Simulation summary

r2SCAN predicts that the (001) face of CsGaSe2-mC64 has a surface energy σ of 0.19 J/m2.
r2SCAN gives the (111) face of Ir2Si in P2/m a surface energy σ of 1.68 J/m2.
r²SCAN+rVV10 predicts that the (010) face of PtSe2Sn2 in Pca21 has a surface energy σ of 0.17 J/m2.
r²SCAN+rVV10 predicts that the (112) face of tetragonal CsN3 has a surface energy σ of 0.23 J/m2.
r2SCAN predicts that the (0001) face of BeIr3Si2 in P-3m1 has a surface energy σ of 0.12 J/m2.
r2SCAN predicts that the (011) face of Na5NdO4 in Immm (remark: may be polar) has a surface energy σ of 0.71 J/m2.
r2SCAN predicts that the (0001) face of Al3Ho in R-3m has a surface energy σ of 1.39 J/m2.
r2SCAN predicts that the (0001) face of Mg3Ni5Pt in P6322 has a surface energy σ of 1.77 J/m2.
r²SCAN+rVV10 predicts that the (100) face of Cs4O5Te in I4 has a surface energy σ of 0.47 J/m2.
r²SCAN+rVV10 gives the (20-1) face of ordered ZnIn0.75Ga0.25AsTe in P1 a surface energy σ of 0.59 J/m2.
r2SCAN predicts that the (0001) face of hcp Co in P63/mmc has a surface energy σ of 2.18 J/m2. As measured, Co (β (HCP), P63/mmc) has a mean surface energy of 2.1 J/m².
r²SCAN+rVV10 gives the (0001) face of GeISbTe2 in P321 a surface energy σ of 0.10 J/m2.